Experimentally, NbS2 (phase not stated) has a cohesive energy of 5.68 eV per atom. Experimentally, NbS2 (rhombohedral, R3m) has a density of 4.4 g/cm³ (298 K). At the r2SCAN+rVV10 level, 1T-niobium disulfide shows a density of 4.47 g/cm³, an energy above competing phases of 43 meV/atom, a cohesive energy of 5.49 eV/atom and a states at Fermi level of 0.64 per eV per atom.